Ag₅Ga₃ (#71) was studied in r2SCAN, where its resistivity times mean free path along worst axis equals 17.5 ×10⁻¹⁶ Ω m².